Task: estimate the DFT (LDA) result for BaZnCd3 [I4mm].
Answer: formation energy from the elements -0.25 eV/atom

Q: What does DFT (LDA) give for orthorhombic VAu [No. 51]?
A: The bulk modulus K is 220 GPa.